{"formula": "bixbyite Y2O3(111) fluorinated to 9.3 F nm⁻²", "case": "etch step *YF2 + HF(g) → *YF2-F + H (on 1 O) (HF splitting its H-F bond), at a site with one Y that starts bonded to O at 2.20, O at 2.22, O at 2.28, O at 2.33, F at 2.29 and F at 2.38 Å, 1.94 nm² cell", "xc": "r2SCAN+rVV10", "remark": "the surface has many forms, and lower ones may exist; charges from the smooth valence density", "total Bader charge of the gas-derived atoms in the adsorbed product state [e]": -0.11}
{"formula": "clean AlN(10-10) surface", "case": "reaction AlCl3(g) → AlCl2* + Cl* (dissociative adsorption; AlCl2 goes to the N atom and Cl to the Al atom) at two top atoms that face each other across a trough (bare Al and bare N), 1.23 nm² cell", "xc": "r2SCAN+rVV10", "remark": "charges from the smooth valence density", "net Bader charge on the gas-derived atoms at the transition state [e]": -0.12, "total Bader charge of the atoms that came from the gas, with the products adsorbed [e]": -0.12}
{"formula": "bare (0001) surface of β-Si3N4", "case": "etch step SF6(g) → F (on 1 Si) + SF5 (on 1 N and 1 Si) (SF6 breaking its S-F bond), 1.50 nm² cell", "xc": "r2SCAN+rVV10", "remark": "the surface is metastable, as it has a lower form; charges from the smooth valence density", "total Bader charge of the atoms that came from the gas (after the step, with any gaseous product gone) [e]": -0.75}
{"formula": "clean monoclinic ZrO2 (-111) surface", "case": "reaction GaMe3 → GaMe2* + Me* (dissociative adsorption), 1.33 nm² cell", "xc": "r2SCAN+rVV10", "remark": "charges from the smooth valence density", "total Bader charge of the atoms that came from the gas, with the products adsorbed [e]": 0.11}
{"formula": "clean monoclinic HfO2 (-111) surface", "case": "reaction InMe3 → InMe2* + Me* (dissociative adsorption), 1.31 nm² cell", "xc": "r2SCAN+rVV10", "remark": "the saddle may be that of another motion; charges from the smooth valence density", "net Bader charge on the gas-derived atoms at the transition state [e]": 0.13}
{"formula": "clean InP(110) surface", "case": "reaction PH2C(CH3)3(g) → PHC(CH3)3* + H* (dissociative adsorption; PHC(CH3)3 goes to the In atom and H to the P atom) at two top atoms that face each other across a trough (bare In and bare P), 1.47 nm² cell", "xc": "r2SCAN+rVV10", "remark": "charges from the smooth valence density", "net Bader charge on the gas-derived atoms at the transition state [e]": -0.18, "total Bader charge of the atoms that came from the gas, with the products adsorbed [e]": -0.68}
{"formula": "clean (110) face of GeO2 in the tetragonal rutile structure", "case": "etch step *GeF + HF(g) → *GeF-F + H (on 1 O) (HF splitting its H-F bond; once the site has reacted with 1 HF), 1.07 nm² cell", "xc": "r2SCAN+rVV10", "remark": "other bonds change too; sensitive to the slab's thickness; charges from the smooth valence density", "net Bader charge on the atoms originating from the gas at the transition state [e]": -0.04}
{"formula": "bare (110) surface of InAs", "case": "etch step Br2(g) → Br (on 1 As) + Br (on 1 In) (Br2 breaking its Br-Br bond), 1.57 nm² cell", "xc": "r2SCAN+rVV10", "remark": "charges from the smooth valence density", "total Bader charge of the gas-derived atoms in the adsorbed product state [e]": -0.94}
{"formula": "clean GaP(110)", "case": "reaction Te(C2H5)2(g) → TeC2H5* + C2H5* (dissociative adsorption; TeC2H5 goes to the Ga atom and C2H5 to the P atom) at two bonded surface atoms (bare Ga and bare P), 1.25 nm² cell", "xc": "r2SCAN+rVV10", "remark": "charges from the smooth valence density", "net Bader charge on the gas-derived atoms at the transition state [e]": 0.11, "total Bader charge of the atoms that came from the gas, with the products adsorbed [e]": -0.58}
{"formula": "h-BN monolayer", "case": "reaction H2O → OH* + H* (dissociative adsorption), 1.35 nm² cell", "xc": "r2SCAN+rVV10", "remark": "charges from the smooth valence density", "net Bader charge on the gas-derived atoms at the transition state [e]": -0.15, "total Bader charge of the atoms that came from the gas, with the products adsorbed [e]": -0.32}
{"formula": "bare GaN(10-10)", "case": "etch step ClF3(g) → ClF (on 1 N) + 2 F (each on 1 Ga) (ClF3 breaking its Cl-F bond), 0.99 nm² cell", "xc": "r2SCAN+rVV10", "remark": "the path was followed in a higher electronic state; charges from the smooth valence density", "total Bader charge of the gas-derived atoms in the adsorbed product state [e]": -1.41}